First-principles data

r2SCAN meta-GGA run on Hf5Al3 (P63/mcm) finished: net spin moment = 0.07 μ_B/atom